Simulation summary

vdW-DF-cx gives Ta3NbN4O4 in Cm an excess enthalpy over a mechanical mixture of C2/m TaNO and C2/m NbNO of 3.893 meV atom⁻¹.